First-principles data

r2SCAN+rVV10 predicts that tetragonal MoCoNiS4 (I-42d) has a magnetization M of 0.16 Bohr magnetons per atom.
r2SCAN gives MnAs (Fm-3m) a magnetization M of 1.99 Bohr magnetons per atom. When MnAs (NiAs type, P63/mmc) is measured, the saturation moment per atom is 1.7 μB (extrapolated to 0 K, magnetization).
r2SCAN+U gives monoclinic PtNiDyO4 (P2) (remark: 4f moments left out) a magnetization M of 0.43 Bohr magnetons per atom.
r2SCAN+rVV10 gives monoclinic Ge2WO7 (P2_1) a magnetization M of 0.00 Bohr magnetons per atom.
r2SCAN predicts that monoclinic Mg4SrO5 (P2_1/m) has a magnetization M of 0.00 Bohr magnetons per atom.
r2SCAN predicts that monoclinic NbOsO4 (P2_1/c) has a magnetization M of 0.00 Bohr magnetons per atom.
r2SCAN predicts that monoclinic WTiO4 (P2_1/m) has a magnetization M of 0.00 Bohr magnetons per atom.
r2SCAN+U gives monoclinic NiMgCuO3 (Cm) a magnetization M of 0.17 Bohr magnetons per atom.
r2SCAN gives monoclinic Ti5AgLi12Si6O29 (Cm) (remark: the magnetic order is undecided) a magnetization M of 0.02 Bohr magnetons per atom.
r2SCAN gives hexagonal Zn2Co3Mg (P-62m) a magnetization M of 0.83 Bohr magnetons per atom.
r2SCAN+rVV10 gives triclinic Au2CoTe5 (P-1) a magnetization M of 0.00 Bohr magnetons per atom.
r2SCAN predicts that U2TiC2 (I4/mmm) has a magnetization M of 0.00 Bohr magnetons per atom.